DFT (r2SCAN) gives a Zn atom (bonded to 5 O; 3.36 Å from the defect) at interstitial H (charge -1; as a hydroxyl; nearest metals Zn at 2.5 Å, In at 2.7 Å, In at 2.7 Å, Zn at 3.1 Å and In at 3.3 Å) in a-InGaZnO4 at a low density of 5.24 g/cm³ (remark: such values missed their lab check; a learned potential made the glass; it may ionize in a larger cell; metals trap two of the electrons, and in HSE06 such forms are almost never as stable as charge +1; includes a lasting rearrangement of the glass) a ⁶⁷Zn NMR quadrupolar coupling parameter C_Q of -15.3 MHz and a quadrupole asymmetry parameter η of 0.29.